{"formula": "K1 O1 Rb1", "sg": "R-3m", "xc": "r2SCAN meta-GGA", "density [g/cm3]": 3.29, "energy relative to competing phases [meV/atom]": 4, "E_coh [eV per atom]": 2.59}